First-principles data

With hybrid DFT (HSE06), we obtain for MoWN2 [P-6m2] (1 + 1 superlattice) a calculated VBM–CBM gap of 0.0 eV.
With DFT (r2SCAN), we obtain for Pt2SnGeO2 [Pc] (1 + 1 superlattice) a calculated VBM–CBM gap of 0.8 eV.
With hybrid DFT (HSE06), we obtain for Zn2SeS [P4/mmm] (3 + 3 superlattice) a calculated VBM–CBM gap of 0.0 eV.
Calculations on CsRbC2N2 [Pc] (2 + 2 superlattice) with DFT (r2SCAN) yield a calculated VBM–CBM gap of 5.2 eV.
Calculations on Zr3N [R-3c] with SCAN+rVV10 yield a calculated VBM–CBM gap of 0.0 eV.
With HISS, we obtain for CuPtAl3 [P2/c] (2 + 2 superlattice) a calculated VBM–CBM gap of 0.0 eV.
With DFT (PBEsol), we obtain for Sr2Ag2Pd2ZnGe3 [P-4m2] (1 + 1 superlattice) a calculated VBM–CBM gap of 0.0 eV.
With AM05, we obtain for BeCu2SiSe2S2 [Amm2] (3 + 3 superlattice) (remark: doubtful: the cells may differ in a second way, such as a distortion that only some of them made, so their differences needn't come from the stated change) a calculated VBM–CBM gap of 0.0 eV.